{"formula": "ZrSiO4", "sg": "I41/amd", "case": "Mn on Si's site", "xc": "r²SCAN", "manganese Bader net charge at a total defect charge of +2 [e]": 2.05, "manganese Bader net charge at a total defect charge of +1 [e]": 2.01, "manganese Bader net charge at a total defect charge of 0 [e]": 1.90, "manganese Bader net charge at a total defect charge of -1 [e]": 1.74, "manganese Bader net charge at a total defect charge of -2 [e]": 1.48}
{"formula": "outward migration of atomic carbon at the scandium-terminated (010) surface of ScSi", "case": "axes c < a < b, 1.7 C atoms/nm², from its most stable site 2.15 to 4.3 Å deep to that up to 2.15 Å deep", "xc": "rev-vdW-DF2", "remark": "not checked against measurements; run without spin, though it may be magnetic", "zero-point-exclusive overall barrier height [eV]": 1.60, "zero-point energy (ZPE) contribution to the activation barrier [eV]": -0.01, "attempt frequency at 300 °C [s⁻¹]": 6.7e+12}
{"formula": "alpha-alumina", "case": "Pt at the Al position (Pt(Al)), charge -1, spin 1, about C3 symmetry, nucleus: O with 3 Al at 1.79 to 1.92 Å and 1 Pt at 2.09 Å, 2.09 Å from the atom with the most spin, mean of 3 alike", "xc": "HSE06", "¹⁷O A_iso [MHz]": -33.2, "electron–nuclear dipolar coupling constant T for ¹⁷O (A∥ = A_iso + 2T) [MHz]": -8.61, "eQV_zz/h at the ¹⁷O nucleus [MHz]": 2.41, "EFG asymmetry parameter η": 0.63, "∫(ρ↑ − ρ↓) dV over the atom's Voronoi cell [electrons]": 0.096, "s-orbital spin population in the atom's PAW sphere [electrons]": 0.008}
{"formula": "Ti(0001) (clean surface)", "case": "ordered monolayer of the amine C4H11N (R-NH2 → RNH2*, R = butyl)", "xc": "optB88-vdW on rev-vdW-DF2 geometries", "remark": "not checked against measurements; r2SCAN+rVV10's magnetism here may be an artefact; a small difference, which magnifies errors; at one density or more, without spin, though the layer may be magnetic", "reaction energy ΔE_r per molecule inserted into the monolayer (from 3.85 to 4.49 molecules/nm², negative if downhill) [eV]": -1.3, "reaction energy ΔE_r per molecule inserted into the monolayer (from 4.49 to 5.39 molecules/nm², negative if downhill) [eV]": -0.9}
{"formula": "PtAl2 (platinum dialuminide)", "sg": "#225", "case": "interstitial S (S(i)) diffusion, between jumps S replaces a lattice Pt and forces it out, taken at the rate-limiting saddle for 3D migration, where S adjoins 1 Pt and 6 Al and host Pt lies off the regular sites", "xc": "r²SCAN", "net Bader charge of sulfur [e]": -1.36, "S Bader volume [Å3]": 22.5}
{"formula": "O DB with two Hf back bonds near the amorphous HfO2/monolayer MoS2 interface", "case": "1.4 Å into the amorphous HfO2 from interface 2, total charge +1, reaction: O-H + H on an anion → bare O + H2", "xc": "r2SCAN+rVV10", "remark": "one path at one site in one model; not checked against measurements", "energy of the initial state relative to the neutral dangling bond alone, H2 in the gas and a hole at the valence edge of monolayer MoS2 [eV]": -4.95}
{"formula": "monoclinic zirconia", "case": "Sc–H complex (Sc(Zr)–H(i)), charge 0, atom: O with 3 Zr at 2.15 to 2.24 Å and 1 Sc at 2.16 Å, 2.2 Å from the defect", "xc": "r²SCAN", "ground-state partial charge on oxygen from Bader analysis [e]": -1.35, "O Bader charge variation ΔQ with respect to the perfect lattice [e]": 0.01}
{"formula": "amorphous HfO2 on an amorphous InGaZnO4 substrate", "case": "O atom (bonded to 3 Ga at 1.88 to 2.00 Å; 2.9 Å from the defect's centre; 4.8 Å into the amorphous InGaZnO4 from the other interface) at an O vacancy (charge 0; 6.5 Å into the amorphous InGaZnO4 from the interface) in a stack", "xc": "PBEsol ΔSCF on HSE06 geometries", "remark": "atoms' shifts narrowly missed their lab check; one small model of the interface", "O 1s XPS peak shift toward higher binding energy from the average position inside the amorphous InGaZnO4 before the defect is introduced [eV]": 0.65, "initial-state O 1s CLS vs. the mean line of the defect-free a-InGaZnO4 interior [eV]": 0.69, "O 1s CLS, screening part (ref. mean line inside defect-free a-InGaZnO4) [eV]": -0.04}
{"formula": "freestanding Hf0.5Zr0.5O2 membrane with (001) faces and 6 cation layers, derived from the antipolar orthorhombic Pbca polymorph", "case": "indexed on a 10.0 × 5.2 × 5.1 Å cell, Hf and Zr in alternate planes, bare, doped with 1 La for Hf and 1 interstitial H per 53 Å² cell, dopants in the second cation layer", "xc": "r2SCAN+rVV10", "remark": "not checked against measurements", "layer-resolved mean bond-vector change on doping, cation layer 1 from the dopant side [angstrom]": 0.65, "layer-resolved mean bond-vector change on doping, cation layer 2 from the dopant side [angstrom]": 0.50, "layer-resolved mean bond-vector change on doping, cation layer 3 from the dopant side [angstrom]": 0.10, "layer-resolved mean bond-vector change on doping, cation layer 4 from the dopant side [angstrom]": 0.03, "layer-resolved mean bond-vector change on doping, cation layer 5 from the dopant side [angstrom]": 0.02, "layer-resolved mean bond-vector change on doping, cation layer 6 from the dopant side [angstrom]": 0.01}
{"formula": "wurtzite gallium nitride", "sg": "#186", "case": "B–Cd complex (B(Ga)–Cd(Ga)), charge 0, spin 1/2, about C1 symmetry, nucleus: Ga with 4 N at 1.91 to 2.04 Å, 2.04 Å from the atom with the most spin", "xc": "HSE06", "remark": "the isotropic part lacks core polarization", "isotropic hyperfine parameter a(⁶⁹Ga) [MHz]": -78.5, "axial hyperfine coupling constant b of ⁶⁹Ga (with A∥ = a + 2b) [MHz]": -1.73}
{"formula": "adsorbate-free Al (111) facet", "case": "surface Al atom (bonded to 9 Al, and to F of the adsorbate; 0.2 Å above the adsorbate-free surface's top heavy atom) beside intact adsorbed WF6, θ = 0.91 nm⁻²", "xc": "r2SCAN on r2SCAN+rVV10 geometries", "remark": "partly dissociated, with a bond stretched by over 18%; at best metastable, as a reacted form is lower", "Bader effective charge of aluminum in the ground state [e]": 0.65, "Q_Bader of Al (final state, incl. core-hole charge) [e]": -0.62}
{"formula": "the gas-phase protolysis ScCp2Cl + HI → ScCpClI + CpH", "xc": "transition-state theory with Eckart tunneling on PBE0-D3(BJ)//ωB97X-D3(BJ)", "remark": "the same calculation in ωB97M-V missed its lab check on rates", "log10 of the high-pressure-limit rate constant (cm³ molecule⁻¹ s⁻¹) at 100 °C": -13.9, "log10 of the high-pressure-limit rate constant (cm³ molecule⁻¹ s⁻¹) at 200 °C": -14.0, "log10 of the high-pressure-limit rate constant (cm³ molecule⁻¹ s⁻¹) at 300 °C": -14.0, "log10 of the high-pressure-limit rate constant (cm³ molecule⁻¹ s⁻¹) at 400 °C": -14.0}
{"formula": "H interstitial in amorphous In-Ga-O (In:Ga = 2:1)", "case": "sample mean", "xc": "HSE06 + transition-state theory with r2SCAN prefactors", "remark": "a learned potential made the glass; the activation energy is too high, to judge by measurements", "log10 of the defect diffusion coefficient in cm²/s at 100 °C, with the Fermi level at the CBM and trapping at charge -1": -18.5}
{"formula": "gas-phase abstraction Cu(P(CH3)3)(acac) + CH3 → Cu(CH3C(O)CHC(CH2)O)(P(CH3)3) + CH4", "case": "acac: acetylacetonate", "xc": "transition-state theory with Eckart tunneling on r2SCAN-D4//ωB97X-D3(BJ)", "remark": "not checked against measurements", "log10 of the high-pressure-limit rate constant (cm³ molecule⁻¹ s⁻¹) at 100 °C": -15.8, "log10 of the high-pressure-limit rate constant (cm³ molecule⁻¹ s⁻¹) at 200 °C": -15.3, "log10 of the high-pressure-limit rate constant (cm³ molecule⁻¹ s⁻¹) at 300 °C": -14.9, "log10 of the high-pressure-limit rate constant (cm³ molecule⁻¹ s⁻¹) at 400 °C": -14.6}
{"formula": "amorphous SiO2 (densified)", "case": "reaction Si-O + HCl → Si-Cl + H-O of one molecule with one Si-O bond, one representative site, d(Si–O) = 1.62 Å, ∠Si–O–Si = 139°, attacked Si bound to 4 O, leaving O to 2 Si", "xc": "rev-vdW-DF2 on r2SCAN+rVV10 geometries", "remark": "not checked against measurements; the glass is a bond-switching model", "relative energy ΔE of the reactant complex (free gas + empty glass = 0) [eV]": 0.84}
{"formula": "non-polar orthorhombic (Pbcn) HfO2 with N on 1.56% of the anion sites and H on 1.56% of the anion sites", "case": "fully relaxed Hf32O62NH supercell", "xc": "r2SCAN+rVV10", "effective number of nearest neighbors of Hf": 5.8, "mean bond length of hafnium atoms [angstrom]": 2.081, "effective number of nearest neighbors of O": 2.9, "mean bond length of oxygen atoms [angstrom]": 2.081, "effective number of nearest neighbors of N": 3.0, "mean bond length of nitrogen atoms [angstrom]": 2.023}